HSE06 hybrid DFT gives Au on Si's site next to interstitial H in diamond cubic Si (Fd-3m) (charge -1, spin 1/2, about C1 symmetry, nucleus: Si with 4 Si at 2.36 to 2.37 Å, 5.95 Å from the atom with the most spin) (remark: the isotropic part lacks core polarization) an isotropic ²⁹Si hyperfine coupling a of -17.8 MHz and an axial ²⁹Si hyperfine coupling b (A∥ = a + 2b) of -4.07 MHz.